First-principles data

crystal	space group	functional	⟨d_NN⟩ (P site, 4-fold coordination) [Å]
InGa2PSb2	Cm	DFT (r2SCAN)	2.468
Al3InN3P	Pm, no. 6	DFT (r2SCAN)	2.328